First-principles data

formula; symmetry; system; theory; remark; result; experiment
ZrCe3O8; C2/c; (010)-plane biaxial strain: +2.4%; PBEsol; doubtful; hole mass (harmonic mean over directions) 2.549 m_e; -
VNb2N3; P-3m1; P = 3 GPa; PBE; -; density of states within about 0.2 eV of the Fermi level 0.594 states/eV per atom; -
InSc2YN4; Pmm2; (001)-plane biaxial strain: -2%; rSCAN; -; calculated smallest direct gap 1.008 eV; -
Sc2LaS4I; P4/mmm; -2% axial strain in the [100] direction; PET-OMAD-S (machine-learned potential); -; volume 29.8 Å³/atom; -
RbFeH4; P4/mmm; -; PBEsol; not the ground state; formation energy 0.12 eV/atom; -
GaScN2; P3m1; -; revTPSS; -; volume 13.1 Å³/atom; -
Mn3Ba2As2O2; I4/mmm; -; PBEsol; not the ground state; formation energy -1.26 eV/atom; -
Ga4SbN3; P-43m; lattice parameters set to Ga4AsN3 values; LDA; -; density of states within about 0.2 eV of the Fermi level 0.267 states/eV per atom; -
CrKP2O7; C2; lattice parameters set to KCrAs2O7 values; PBE; -; largest spin moment on one atom 3.130 μB; -
InZnY; Imma; -3% axial strain in the [010] direction; PBE; -; calculated band gap 0.00 eV; -
orthorhombic Sb2Se3; Pnma; +3% biaxial strain in the (100) plane, other dimensions held; r²SCAN+D3(BJ); -; electron effective mass 0.35 m_e; unstrained Sb2Se3 (Pnma): electron mass 2.2 m_e
GePb2; P-3m1; -; PET-OMat-S (machine-learned potential); -; lowest optical phonon at the zone centre (negative if imaginary) 19.00 cm⁻¹; -
In5As3Sb2; C2; -; PET-OMAD-S+D3(BJ) (machine-learned potential); -; "shear modulus (Hill average) 22.63 GPa; Young's modulus (Hill average) 59.49 GPa"; -
TiWSe2Te2; P-6m2; -; LAK; -; density of states within about 0.2 eV of the Fermi level 0.277 states/eV per atom; -
GaTlY2O6; R3; -; PBEsol; -; volume 13.0 Å³/atom; -
NbMo3C2N2; Pmm2; -; PET-MAD-S 1.6 (machine-learned potential); without LO-TO splitting; highest zone-center phonon 630 cm-1; -